DFT results

compound, symmetry, theory, remark, "energy of mixing ΔE_mix (reference states: HfSiO4 and HfGeO4, both in space group Cmmm) [meV per atom]"
ordered HfSi0.5Ge0.5O4, Immm, SCAN, doubtful: it includes the strain energy of another functional's geometry, 0.561